{"compound": "La2O2(CN2)", "space_group": "Fmmm", "method": "r2SCAN+rVV10", "total magnetic moment per atom [μB per atom]": 0.0}
{"compound": "CsWSbO₆", "space_group": "Imma", "method": "r2SCAN meta-GGA", "total magnetic moment per atom [μB per atom]": 0.0}
{"compound": "Pb2ZnWO6", "space_group": "R3", "method": "r2SCANh", "total magnetic moment per atom [μB per atom]": 0.0}
{"compound": "Bi₂VO₅", "space_group": "Imm2", "method": "r2SCAN+U", "total magnetic moment per atom [μB per atom]": 0.0}